Compound, Space group, Case, Theory, Remark, Result
BaSbAs, P2₁/m, "[001] axis strained by +1%, remaining dimensions unchanged", DFT-PBEsol, doubtful, mean density of states in a window of roughly ±0.2 eV centred on E_F 0.320 states/eV per atom
Sr₄Au₃Sb, I4/mmm, "+2% (001) biaxial strain, out-of-plane dimension fixed", DFT-HSE06, -, mean density of states in a window of roughly ±0.2 eV centred on E_F 0.469 states/eV per atom; energy relative to the unstrained structure 7.001 meV per atom; average in-plane stress (tensile positive) 1.708 GPa